Crystal	Space group	Case	Method	Remark	Surface energy [J/m2]
Cu2CdSnSe2S2	C2	(100) surface	r²SCAN	-	0.30
tetragonal intermetallic Nb$_{4}$Ni$_{5}$Sn$_{5}$(120)	I$\bar{4}$	spin-restricted	r²SCAN	-	1.90
AlCl3	C2/m	(11-2) surface	r2SCAN+rVV10	-	0.20
orthorhombic Ag$_{2}$MgSiS$_{4}$(120)	Pmn2$_{1}$	-	r²SCAN	-	0.31
rhombohedral niobium chromium carbide (Nb$_{2}$Cr$_{2}$C$_{3}$)	R$\bar{3}$m	(10$\bar{1}$4) facet	r2SCAN+rVV10	-	2.37
triclinic magnesium cadmium zinc sulfide (Mg$_{8}$Cd$_{15}$ZnS$_{24}$)	P1	(13$\bar{1}$) facet	r²SCAN	-	0.50
Bi3InSn2Se8	C2/m	(001) surface	r2SCAN+rVV10	may be polar	0.39
tetragonal Zr$_{2}$Ru$_{5}$SiB$_{2}$(110)	P4/mbm	-	r²SCAN	-	2.64